First-principles data

Crystal	Symmetry	Case	Theory	Theoretical widest gap near the Fermi level [eV]	Theoretical gap between filled and empty levels [eV]
Co3Si7	Im-3m	substitutional Ga impurity at the Si site (4-fold site), 1/28 substitution	HSE06	0.326	0.000